Simulation summary

According to r2SCAN+U+rVV10, C6H12CaMnO12 (space group C2/c, No. 15) has a net magnetization of 0.20 T.

At the r2SCAN+U level, Rb3PuCl6 (space group P21/c, No. 14) shows a net magnetization of 0.16 T.

At the r2SCAN+U level, RbK2UF6 (space group R3, No. 146) shows a net magnetization of 0.16 T.

At the r2SCAN meta-GGA level, lindgrenite (Cu3Mo2O8(OH)2) shows a net magnetization of 0.056 T.

At the r2SCAN+U level, Fe2ScSnO6 (space group P1, No. 1) shows a net magnetization of 0.10 T.

At the r2SCAN+U level, BaPuTiO6 (space group P-31c, No. 163) shows a net magnetization of 0.16 T.

At the r2SCAN meta-GGA level, Ni9AlGe2 (space group P4/mmm, No. 123) shows a net magnetization of 0.13 T and a degree of spin polarisation at the Fermi energy of -74 %.

According to r2SCAN meta-GGA, Ba28Al11 (space group Imm2, No. 44) has a net magnetization of 0.009 T and a degree of spin polarisation at the Fermi energy of 66 %.

According to r2SCAN+U, Cu2RhTeO6 (space group P-1) has a net magnetization of 0.094 T.

At the r2SCAN+rVV10 level, C14H24Cu2O22 (space group P-1, No. 2) shows a net magnetization of 0.046 T.

At the r2SCAN meta-GGA level, NbMn2Ni9 (space group P4/mmm, No. 123) shows a net magnetization of 0.95 T and a degree of spin polarisation at the Fermi energy of -18 %.

According to r2SCAN meta-GGA, CoAuSn4 (space group P4/mmm, No. 123) has a net magnetization of 0.044 T and a degree of spin polarisation at the Fermi energy of 7 %.

At the r2SCAN meta-GGA level, NaBi6O4(AsO4)4 (space group P-1, No. 2) shows a net magnetization of 0.026 T and a degree of spin polarisation at the Fermi energy of -63 %.

According to r2SCAN+rVV10, C12H14Cl6N2Pu (space group P-1, No. 2) has a net magnetization of 0.10 T.

According to r2SCAN+rVV10, Y3Sc3RuBi2 (space group P-62m, No. 189) has a net magnetization of 0.028 T and a degree of spin polarisation at the Fermi energy of 37 %.

According to r2SCAN meta-GGA, Li2AmN2 (space group P-3m1, No. 164) has a net magnetization of 1.01 T and a degree of spin polarisation at the Fermi energy of 100 %.

At the r2SCAN meta-GGA level, Hf4CoRu3 (space group Pmmm, No. 47) shows a net magnetization of 0.11 T and a degree of spin polarisation at the Fermi energy of 50 %.

At the r2SCAN meta-GGA level, Zr5Zn2Sb (space group I4/mcm, No. 140) shows a net magnetization of 0.31 T and a degree of spin polarisation at the Fermi energy of -22 %.

According to r2SCAN meta-GGA, Sc12MgNi6 (space group Im-3) has a net magnetization of 0.077 T and a degree of spin polarisation at the Fermi energy of -23 %.

At the r2SCAN meta-GGA level, Y3Fe2 (space group P4/mbm) shows a net magnetization of 0.30 T and a degree of spin polarisation at the Fermi energy of -57 %.

According to r2SCAN+rVV10, Pb2USe4 (space group Pbam, No. 55) has a net magnetization of 0.11 T.

At the r2SCAN meta-GGA level, TiFeNi14 (space group P4/mmm, No. 123) shows a net magnetization of 0.76 T and a degree of spin polarisation at the Fermi energy of -73 %.

According to r2SCAN meta-GGA, BaCuPuS3 (space group Cmcm, No. 63) has a net magnetization of 0.40 T.

According to r2SCAN meta-GGA, TiNb2In2 (space group R-3m, No. 166) has a net magnetization of 0.064 T and a degree of spin polarisation at the Fermi energy of 18 %.